Relaxed structures from a DFT study of the etch step SF4(g) → F (on 1 Ti) + SF3 (on 1 O), with the surface's Ti-O parted (SF4 breaking its S-F bond) on bare anatase TiO2(001)

They can include metastable forms and reference structures, such as a clean host or a free molecule. Learned potentials proposed many of the starting structures, and made any amorphous part.

A slab (F4O72STi36), relaxed in r2SCAN+rVV10 with the first 54 atoms held:
113
Lattice="11.3252 0 0 0 11.3252 0 0 0 25" pbc="T T F"
O 3.769 2.027 6
O 7.544 2.027 6
O 11.319 2.027 6
O 3.769 5.802 6
O 7.544 5.802 6
O 11.319 5.802 6
O 3.769 9.577 6
O 7.544 9.577 6
O 11.319 9.577 6
Ti 3.769 3.681 6.552
Ti 7.544 3.681 6.552
Ti 11.319 3.681 6.552
Ti 3.769 7.456 6.552
Ti 7.544 7.456 6.552
Ti 11.319 7.456 6.552
Ti 3.769 11.231 6.552
Ti 7.544 11.231 6.552
Ti 11.319 11.231 6.552
O 1.882 0.134 6.915
O 5.657 0.134 6.915
O 9.432 0.134 6.915
O 1.882 3.909 6.915
O 5.657 3.909 6.915
O 9.432 3.909 6.915
O 1.882 7.684 6.915
O 5.657 7.684 6.915
O 9.432 7.684 6.915
O 3.769 3.637 8.476
O 7.544 3.637 8.476
O 11.319 3.637 8.476
O 3.769 7.412 8.476
O 7.544 7.412 8.476
O 11.319 7.412 8.476
O 3.769 11.187 8.476
O 7.544 11.187 8.476
O 11.319 11.187 8.476
Ti 1.881 3.761 8.87
Ti 5.657 3.761 8.87
Ti 9.432 3.761 8.87
Ti 1.881 7.536 8.87
Ti 5.657 7.536 8.87
Ti 9.432 7.536 8.87
Ti 1.881 11.311 8.87
Ti 5.657 11.311 8.87
Ti 9.432 11.311 8.87
O 1.881 1.839 9.29
O 5.657 1.839 9.29
O 9.432 1.839 9.29
O 1.881 5.614 9.29
O 5.657 5.614 9.29
O 9.432 5.614 9.29
O 1.881 9.389 9.29
O 5.657 9.389 9.29
O 9.432 9.389 9.29
O 9.441 7.517 10.835
O 5.625 11.285 10.85
O 9.464 11.279 10.849
O 1.864 3.727 10.875
O 5.73 3.729 10.873
O 9.389 3.734 10.89
O 1.888 7.495 10.86
O 5.646 7.5 10.863
O 1.881 11.282 10.856
Ti 1.894 9.408 11.248
Ti 5.618 9.408 11.236
Ti 9.46 9.398 11.227
Ti 1.837 1.868 11.296
Ti 5.681 1.855 11.292
Ti 9.45 1.853 11.285
Ti 1.827 5.631 11.322
Ti 5.687 5.621 11.288
Ti 9.475 5.63 11.282
O 0.004 9.33 11.633
O 3.765 9.308 11.642
O 7.538 9.407 11.6
O 7.557 1.721 11.697
O 3.767 1.794 11.7
O 11.306 1.779 11.702
O 3.8 5.518 11.714
O 11.311 5.594 11.689
O 7.542 5.72 11.709
O 9.402 5.977 13.192
O 1.89 9.51 13.197
O 5.655 9.537 13.183
O 9.422 9.464 13.175
O 9.433 1.806 13.267
O 1.836 1.866 13.27
O 5.696 1.877 13.256
O 5.732 5.668 13.331
O 1.884 5.78 13.269
Ti 7.538 9.492 13.478
Ti 3.76 1.735 13.601
Ti 3.766 5.499 13.601
Ti 7.564 6.118 13.632
Ti 3.768 9.322 13.586
Ti 0.007 9.426 13.563
Ti 7.552 1.518 13.668
Ti 11.312 1.503 13.745
Ti 11.304 6.085 13.798
O 3.773 0.061 14.134
O 3.759 3.814 14.086
O 3.807 7.668 14.119
O 7.473 7.781 14.184
O 7.552 11.168 14.25
O 11.304 11.149 14.271
O 0.003 7.867 14.396
F 7.572 2.625 15.077
O 11.002 5.105 15.094
F 11.281 2.406 15.256
O 8.031 5.257 15.384
S 8.964 4.543 16.279
F 9.513 5.704 17.183
F 7.931 4.083 17.408
